- tetragonal Rh8Ni(110) surface (No. 139), t_film = 16.9 Å: r2SCAN+rVV10 work function 5.22 eV
- tetragonal yttrium dicarbide(001) surface, t_film = 9.2 Å: LDA work function 4.69 eV